First-principles data

With r²SCAN, we obtain for a N interstitial defect in O7SiV2 in Pa-3, no. 205 (remark: with one O atom pushed out of its site) a volume occupied by a single inserted N atom of 2.8 Å^3.